crystal; space group; system; theory; result
MnP-type iridium monosilicide; Pnma; -; HSE06; calculated E_gap 0.00 eV
PbSeS; P2_12_12; 2 + 2 superlattice; LDA; "threshold energy for strong absorption (10 per micrometer) 1.047 eV; reflectance at 589 nm 35.43 %; index of refraction at 589 nm 3.390; imaginary part of the refractive index at 589 nm 1.315; index of refraction at 193 nm 1.335; imaginary part of the refractive index at 193 nm 1.780"